DFT results

- SrCaMg8Ge6 [I4/mmm]: MACE-MPA-0 (machine-learned potential) transverse speed of sound in a polycrystal 2.740 km/s, elastic Debye temperature 321.2 K
- CaCl₂O₄ [#68], 2D slab, 1-layer: HISS theoretical band gap 5.72 eV
- L21 GdInPd₂(110) surface, 7.1 Å thick film: r2SCAN work function 3.50 eV
- W2Ni5Pt [P-4m2], far pair: r²SCAN-L (remark: doubtful: the average over energy may be far from the value at the Fermi level itself, and can even change the other way) density of states within about 0.4 eV of the Fermi level 0.403 states/eV per atom
- ClOYb [#12]: rev-vdW-DF2 volume 18.2 Å³ per atom
- CaP₂Zn₂ [#164], Se-on-P substitution (Se(P)), substitution level 1/12: r2SCAN substitution energy 0.26 eV
- AuPdSb₂Sn₆(100) surface [#5], 5.8 Å thick film: HSE06 theoretical band gap 0.00 eV
- GaRu₅Ti₄ [#123]: HSE06 density of states within about 0.4 eV of the Fermi level 0.185 states/eV per atom
- SSbSc₂(001) surface [#62], 13.1 Å thick film: r2SCAN density of states within about 0.2 eV of the Fermi level 0.843 states/eV per atom
- Ag₃Se₄V [#215], neutral vanadium-on-Ag antisite defect, 32-atom host supercell: SCAN0 (remark: doubtful: the run may have ended in a false, metastable or unconverged electronic or spin state) theoretical widest gap near the Fermi level 2.201 eV, theoretical gap between filled and empty levels 2.201 eV, net spin moment of the cell 2 μB, largest spin moment on one atom 1.197 μB
- AsSnTe₃, Al-on-As substitution (Al(As)) in a sheet, substitution level 1/7: HSE06 work function 5.03 eV
- Cl₃TlZn [#9], neutral missing Cl atom (v(Cl)) (site 2 of 3), 30-atom host supercell: r2SCAN net spin moment of the cell 1 μB, largest spin moment on one atom 0.154 μB